[r²SCAN] Ti2VO6 (0 1 0) in Pnnm, No. 58, 9.9 Å thick: CBM depth below vacuum = 5.10 eV
[r²SCAN] BaIr4Si4 in I4/m, No. 87, Si-site Sb (Sb_Si), 1 out of 12: density of states within about 0.4 eV of the Fermi energy = 0.278 states/eV per atom
[PET-MAD-S 1.6 (machine-learned potential)] RbTl2F7 in Cmmm, No. 65: lowest zone-center optical phonon frequency (negative if imaginary) = -30.36 cm⁻¹
[OFR2] IrCu, (110) film, about 8 Å thick ({110} on the underlying tetragonal axes), with Ag for the outermost Cu: density of states within about 0.2 eV of the Fermi energy = 1.074 states/eV per atom
[HSE06] Rb5AgAs2 (11-20) in R-3m, No. 166, 8.9 Å thick: calculated E_gap = 0.25 eV
[HSE06] MgScCuZn in F-43m, (110) surface, 9.0 Å film: work function φ = 3.77 eV
[r2SCAN+rVV10] TaVPd6 in P4/mmm, Hf substituting for Ta, 1 in 4: density of states within about 0.4 eV of the Fermi energy = 0.363 states/eV per atom, net spin magnetisation per cell = 8.089 μB, highest spin moment of any atom = 2.121 μB
[r²SCAN] YbRh6P4 in P3, No. 143, P-site S (S_P) (9-fold site), 1 out of 12 (remark: doubtful): density of states within about 0.4 eV of the Fermi energy = 1.686 states/eV per atom